{"formula": "Zn₄GeBr₄", "sg": "P-43m, #215", "xc": "PBE", "volume [Å³ per atom]": 28}
{"formula": "TaCuCoAl", "sg": "P4mm", "xc": "PBEsol", "lowest zone-centre optic mode frequency (negative when imaginary) [cm⁻¹]": 136.4}
{"formula": "Hf₂PbBaO₆", "sg": "P4/mmm, #123", "case": "(001)-plane biaxial strain: -2.4%, cell clamped out of plane", "xc": "r2SCAN", "average distance from each atom to its closest neighbor [angstrom]": 2.205, "shortest Ba–X distance (X in the first shell) [angstrom]": 2.867, "distance from Ba to its farthest first-shell neighbor [angstrom]": 2.903}
{"formula": "W₃TaN₄", "sg": "Amm2, #38", "xc": "r2SCAN", "volume [Å³ per atom]": 10}